Calculated properties

[ωB97M(2)//PBE0-D3(BJ)] the gas-phase reaction BMe2(Me-amd) → BMe(Me-amd) + Me, Me-amd: N,N'-dimethylacetamidinato (remark: not checked against measurements): bond strength as the dissociation enthalpy at T = 298 K = 344.5 kJ mol⁻¹
[ωB97M-V//PBE0-D3(BJ)] gas-phase reaction W(NtBu)2F2 → W(NtBu)2F + F: bond strength as the dissociation enthalpy at T = 298 K = 561.2 kJ mol⁻¹, free energy change ΔG for the reaction at 298 K, 1 bar = 512 kJ mol⁻¹, free energy change ΔG for the reaction at 500 K, 1 bar = 479 kJ mol⁻¹, free energy change ΔG for the reaction at 700 K, 1 bar = 445 kJ mol⁻¹
[ωB97M-V//PBE0-D3(BJ)] gas-phase reaction MgCp(NHMe) → MgCp + NHMe (remark: not checked against measurements): bond strength as the dissociation enthalpy at T = 298 K = 315.1 kJ mol⁻¹, free energy change ΔG for the reaction at 298 K, 1 bar = 272 kJ mol⁻¹, free energy change ΔG for the reaction at 500 K, 1 bar = 241 kJ mol⁻¹, free energy change ΔG for the reaction at 700 K, 1 bar = 210 kJ mol⁻¹
[ωB97M-V//PBE0-D3(BJ)] gas-phase reaction WO2I2 → WO2I + I: bond strength as the dissociation enthalpy at T = 298 K = 289.0 kJ mol⁻¹, free energy change ΔG for the reaction at 298 K, 1 bar = 245 kJ mol⁻¹, free energy change ΔG for the reaction at 500 K, 1 bar = 215 kJ mol⁻¹, free energy change ΔG for the reaction at 700 K, 1 bar = 185 kJ mol⁻¹
[ωB97M(2)//PBE0-D3(BJ)] gas-phase reaction BiEt → Bi + Et (remark: not checked against measurements): bond strength as the dissociation enthalpy at T = 298 K = 154.9 kJ mol⁻¹
[r²SCAN-D4//PBE0-D3(BJ)] gas-phase reaction RuCp2 → RuCp + Cp (remark: not checked against measurements): bond strength as the dissociation enthalpy at T = 298 K = 577.0 kJ mol⁻¹
[r²SCAN-D4//PBE0-D3(BJ)] the gas-phase reaction Sn(NMe2)3(OiPr) → Sn(NMe2)2(OiPr) + NMe2 (remark: not checked against measurements): bond strength as the dissociation enthalpy at T = 298 K = 185.7 kJ mol⁻¹
[r²SCAN-D4//PBE0-D3(BJ)] gas-phase reaction Zr(SiCl3)(NMe2)3 → Zr(NMe2)3 + SiCl3 (remark: not checked against measurements): bond strength as the dissociation enthalpy at T = 298 K = 300.9 kJ mol⁻¹
[CCSD(T)//PBE0-D3(BJ)] gas-phase reaction CoCp(CO)(NCMe) → CoCp(CO) + MeCN, NCMe: acetonitrile (remark: a ground state's spin is unsure; a large T1 diagnostic): bond strength as the dissociation enthalpy at T = 298 K = 91.2 kJ mol⁻¹
[PBE0-D3(BJ)] gas-phase reaction CrF4 → CrF3 + F: bond strength as the dissociation enthalpy at T = 298 K = 357.8 kJ mol⁻¹, molar reaction entropy Δ_rS_m at 298 K and 1 bar = 148 J/(mol K)
[PBE0-D3(BJ)] gas-phase reaction GaCl2(NH2) → GaCl2 + NH2 (remark: not checked against measurements): bond strength as the dissociation enthalpy at T = 298 K = 349.3 kJ mol⁻¹, molar reaction entropy Δ_rS_m at 298 K and 1 bar = 158 J/(mol K)
[ωB97M-V//PBE0-D3(BJ)] gas-phase reaction ZrCpI3 → ZrCpI2 + I (remark: not checked against measurements): bond strength as the dissociation enthalpy at T = 298 K = 293.4 kJ mol⁻¹, free energy change ΔG for the reaction at 298 K, 1 bar = 254 kJ mol⁻¹, free energy change ΔG for the reaction at 500 K, 1 bar = 226 kJ mol⁻¹, free energy change ΔG for the reaction at 700 K, 1 bar = 198 kJ mol⁻¹
[CCSD(T)//PBE0-D3(BJ)] gas-phase reaction Rh(EtCp)(chd) → Rh(chd) + EtCp, chd: 1,3-cyclohexadiene (remark: not checked against measurements; a structure keeps a stray imaginary mode): bond strength as the dissociation enthalpy at T = 298 K = 474.5 kJ mol⁻¹
[PBE0-D3(BJ)] gas-phase reaction RuCl4 → RuCl3 + Cl (remark: not checked against measurements; a ground state's spin is unsure): bond strength as the dissociation enthalpy at T = 298 K = 237.4 kJ mol⁻¹, molar reaction entropy Δ_rS_m at 298 K and 1 bar = 156 J/(mol K)
[PBE0-D3(BJ)] gas-phase reaction YCp2(vinyl) → YCp2 + vinyl (remark: not checked against measurements): bond strength as the dissociation enthalpy at T = 298 K = 330.5 kJ mol⁻¹, molar reaction entropy Δ_rS_m at 298 K and 1 bar = 172 J/(mol K)
[ωB97M(2)//PBE0-D3(BJ)] gas-phase reaction TaCl3(NH2)2 → TaCl3(NH2) + NH2 (remark: not checked against measurements): bond strength as the dissociation enthalpy at T = 298 K = 364.9 kJ mol⁻¹
[r²SCAN-D4//PBE0-D3(BJ)] the gas-phase reaction BBr3(CO) → BBr3 + CO (remark: this method missed its lab check): bond strength as the dissociation enthalpy at T = 298 K = 29.1 kJ mol⁻¹
[r²SCAN-D4//PBE0-D3(BJ)] gas-phase reaction Fe(CO)4(NMe3) → Fe(CO)3(NMe3) + CO (remark: this method missed its lab check; a ground state's spin is unsure): bond strength as the dissociation enthalpy at T = 298 K = 145.3 kJ mol⁻¹
[CCSD(T)//PBE0-D3(BJ)] gas-phase reaction GaMeF2 → GaF2 + Me (remark: not checked against measurements): bond strength as the dissociation enthalpy at T = 298 K = 331.5 kJ mol⁻¹
[ωB97M-V//PBE0-D3(BJ)] gas-phase reaction ZrCl(OMe)3 → Zr(OMe)3 + Cl (remark: not checked against measurements): bond strength as the dissociation enthalpy at T = 298 K = 504.9 kJ mol⁻¹, free energy change ΔG for the reaction at 298 K, 1 bar = 460 kJ mol⁻¹, free energy change ΔG for the reaction at 500 K, 1 bar = 428 kJ mol⁻¹, free energy change ΔG for the reaction at 700 K, 1 bar = 396 kJ mol⁻¹
[ωB97M-V//PBE0-D3(BJ)] the gas-phase reaction InMe2(OCH2CF3) → InMe2 + OCH2CF3 (remark: not checked against measurements): bond strength as the dissociation enthalpy at T = 298 K = 361.5 kJ mol⁻¹, free energy change ΔG for the reaction at 298 K, 1 bar = 306 kJ mol⁻¹, free energy change ΔG for the reaction at 500 K, 1 bar = 265 kJ mol⁻¹, free energy change ΔG for the reaction at 700 K, 1 bar = 225 kJ mol⁻¹
[r²SCAN-D4//PBE0-D3(BJ)] gas-phase reaction Y(iPr-amd)3 → Y(iPr-amd)2 + iPr-amd, iPr-amd: N,N'-diisopropylacetamidinato (remark: not checked against measurements; the functionals disagree widely): bond strength as the dissociation enthalpy at T = 298 K = 469.2 kJ mol⁻¹
[PBE0-D3(BJ)] gas-phase reaction SiMe2Cl2 → SiMe2Cl + Cl: bond strength as the dissociation enthalpy at T = 298 K = 469.9 kJ mol⁻¹, molar reaction entropy Δ_rS_m at 298 K and 1 bar = 147 J/(mol K)
[r²SCAN-D4//PBE0-D3(BJ)] gas-phase reaction NbCl4(SH) → NbCl4 + SH (remark: not checked against measurements): bond strength as the dissociation enthalpy at T = 298 K = 228.2 kJ mol⁻¹
[PBE0-D3(BJ)] gas-phase reaction FeCpCl(CO)2 → FeCpCl(CO) + CO (remark: this method missed its lab check; a ground state's spin is unsure): bond strength as the dissociation enthalpy at T = 298 K = 95.9 kJ mol⁻¹, molar reaction entropy Δ_rS_m at 298 K and 1 bar = 178 J/(mol K)
[r²SCAN-D4//PBE0-D3(BJ)] gas-phase reaction SbCl2(NMe2) → SbCl2 + NMe2 (remark: not checked against measurements): bond strength as the dissociation enthalpy at T = 298 K = 213.6 kJ mol⁻¹
[PBE0-D3(BJ)] the gas-phase reaction TeH(NEt2) → TeH + NEt2 (remark: not checked against measurements; spin-orbit coupling is treated only roughly): bond strength as the dissociation enthalpy at T = 298 K = 155.8 kJ mol⁻¹, molar reaction entropy Δ_rS_m at 298 K and 1 bar = 158 J/(mol K)
[ωB97M-V//PBE0-D3(BJ)] gas-phase reaction MoF4Cl → MoF4 + Cl: bond strength as the dissociation enthalpy at T = 298 K = 254.3 kJ mol⁻¹, free energy change ΔG for the reaction at 298 K, 1 bar = 213 kJ mol⁻¹, free energy change ΔG for the reaction at 500 K, 1 bar = 185 kJ mol⁻¹, free energy change ΔG for the reaction at 700 K, 1 bar = 158 kJ mol⁻¹
[r²SCAN-D4//PBE0-D3(BJ)] gas-phase reaction SiMe3(SiMe3) → SiMe3 + SiMe3: bond strength as the dissociation enthalpy at T = 298 K = 303.2 kJ mol⁻¹
[ωB97M(2)//PBE0-D3(BJ)] gas-phase reaction Cu(acac)(PH3) → Cu(acac) + PH3, acac: acetylacetonato (remark: this method missed its lab check): bond strength as the dissociation enthalpy at T = 298 K = 147.5 kJ mol⁻¹
[ωB97M(2)//PBE0-D3(BJ)] gas-phase reaction GeCl(NH2)3 → Ge(NH2)3 + Cl: bond strength as the dissociation enthalpy at T = 298 K = 417.7 kJ mol⁻¹
[CCSD(T)//PBE0-D3(BJ)] the gas-phase reaction YCp3(OMe2) → YCp3 + Me2O (remark: not checked against measurements): bond strength as the dissociation enthalpy at T = 298 K = 54.7 kJ mol⁻¹